{"compound": "CaPtAl", "space_group": "Pnma", "system": "(100)-oriented surface, 14.2 Å film", "method": "DFT (PBEsol)", "density of states within about 0.2 eV of the Fermi level [states/eV per atom]": 0.587}
{"compound": "ThSb", "system": "(110) slab, about 11 Å thick, with Gd for the outermost Th", "method": "DFT (PBEsol)", "density of states within about 0.2 eV of the Fermi level [states/eV per atom]": 0.951, "spin polarisation near the Fermi level [%]": -12.72, "largest spin moment on one atom [μB]": 6.948}
{"compound": "ScInAl", "system": "(11-20) slab, about 14 Å thick, with Mg for the outermost Al", "method": "optB88-vdW", "density of states within about 0.2 eV of the Fermi level [states/eV per atom]": 0.603}
{"compound": "Au12Ge", "space_group": "Im-3", "system": "(001)-oriented surface, 11.5 Å film", "method": "HSE06 hybrid DFT", "remark": "doubtful", "density of states within about 0.2 eV of the Fermi level [states/eV per atom]": 0.306}
{"compound": "TaAl6", "space_group": "I4/mmm", "method": "MS-B86bl", "density of states within about 0.2 eV of the Fermi level [states/eV per atom]": 0.351}
{"compound": "CaPtPdIn", "space_group": "F-43m", "system": "(110)-oriented surface, 7.1 Å film", "method": "DFT (PBEsol)", "density of states within about 0.2 eV of the Fermi level [states/eV per atom]": 0.424}
{"compound": "Ti3Ru4Al", "space_group": "I4/mmm", "system": "(100)-oriented surface, 6.4 Å film", "method": "DFT (PBEsol)", "density of states within about 0.2 eV of the Fermi level [states/eV per atom]": 0.793}
{"compound": "PtGaGe", "space_group": "F-43m", "method": "HSE06 hybrid DFT", "density of states within about 0.2 eV of the Fermi level [states/eV per atom]": 0.275, "mean Fermi velocity [10⁵ m/s]": 11.25}
{"compound": "NiCu2Al3", "space_group": "P4/mmm", "system": "(101)-oriented surface, 11.2 Å film", "method": "DFT-LDA", "density of states within about 0.2 eV of the Fermi level [states/eV per atom]": 0.338}
{"compound": "Ta5Mn4Fe", "space_group": "P4/mmm", "method": "r2SCAN meta-GGA", "density of states within about 0.2 eV of the Fermi level [states/eV per atom]": 0.354, "spin polarisation near the Fermi level [%]": 47.40, "shear modulus (Hill average) [GPa]": 117.2, "Young's modulus (Hill average) [GPa]": 303.3, "elastic constant C11 [GPa]": 467.3, "elastic constant C12 [GPa]": 134.0}
{"compound": "La3Fe2B2N3", "space_group": "I4/mmm", "system": "(100)-oriented surface, 7.3 Å film", "method": "r2SCAN+rVV10", "density of states within about 0.2 eV of the Fermi level [states/eV per atom]": 0.334, "spin polarisation near the Fermi level [%]": 8.91, "largest spin moment on one atom [μB]": 2.691}
{"compound": "Ti5CN4", "space_group": "I4/mmm", "method": "r2SCAN meta-GGA", "density of states within about 0.2 eV of the Fermi level [states/eV per atom]": 0.378}
{"compound": "MgPtIn", "space_group": "I4mm", "system": "(100) surface, 8.7 Å film", "method": "r2SCAN meta-GGA", "density of states within about 0.2 eV of the Fermi level [states/eV per atom]": 0.324}
{"compound": "Mg2Rh6C", "space_group": "Fm-3m", "system": "(111)-oriented surface, 4.5 Å film", "method": "vdW-DF2", "density of states within about 0.2 eV of the Fermi level [states/eV per atom]": 1.249}
{"compound": "Ti4WCo3", "space_group": "P4/mmm", "system": "(110)-oriented surface, 6.4 Å film", "method": "DFT (PBEsol)", "density of states within about 0.2 eV of the Fermi level [states/eV per atom]": 1.082}
{"compound": "NbPt4Pd2", "system": "(110) film, about 11 Å thick (on the ordered crystal's own axes), with Ni for the outermost Pd", "method": "DFT (PBEsol)", "density of states within about 0.2 eV of the Fermi level [states/eV per atom]": 0.874}